pristine monoclinic HfO2(-111), F atom (in F5W; bonded to W; 1.9 Å above the adsorbate-free surface's top heavy atom; one of 2 alike) of the adsorbed product of the step WF6 → WF5* + F*, at a coverage of 0.76/nm² / r²SCAN on r²SCAN+rVV10 geometries (remark: the product may have lower forms) / ground-state Bader charge of F: -0.59 e / max–min spread in initial-state F 1s chemical shifts among like atoms: 0.31 eV